Computed values

Within r2SCAN with HSE06 band edges, a Rh-for-Ga substitution in Ga3AlP4 (P-43m) (ordered alloy, under the most favorable growth conditions for the defect, Δμ_Rh = -1.3 eV and Δμ_Ga = -0.59 eV relative to the elemental phases) (remark: an unsure finite-size correction; not checked against measurements) is found to have a defect formation energy at the valence band maximum (q = -4) of 11.33 eV.